Computed values

[HISS] near-interface B_Si–H complex in SiO₂/Si(001) model 2, distance from interface 1 into the Si: 8.0 Å (remark: one site in one model; one charge is only metastable; the passivant doesn't stay bonded at the defect; its depth differs with its charge; the same calculation in HSE06 missed its lab check): (0/-2) charge transition level above the Si VBM = 1.70 eV, (-1/-2) charge transition level above the Si VBM = 1.72 eV
[DFT (r2SCAN)] O vacancy with added F near the interface of Al-doped HfO₂/SiO₂ on Si(001), 0.5 Å into the amorphous SiO2 from interface 2, the first interface of SiO2 with HfO2 (remark: one site in one model; the passivant doesn't stay bonded at the defect; includes a wider rearrangement of the stack; the same calculation in HSE06 missed its lab check): (+1/-1) charge transition level above the Si VBM = 0.26 eV